DFT (r2SCAN) run on barium mercury fluoride (BaHgF4) [R-3m] finished: volume = 16.9 Å³ per atom
DFT (r2SCAN) run on Sn2AsSe [R-3m] finished: volume = 25.2 Å³ per atom